Computed values

BF_ads → B_ads + F_ads on the (111) surface of rhodium by r2SCAN+rVV10//rev-vdW-DF2 (remark: the same calculation in rev-vdW-DF2 missed its lab check; the slab's lower magnetic state isn't used) -> E_TS − E_IS, with the adsorbed reactant as initial state 2.55 eV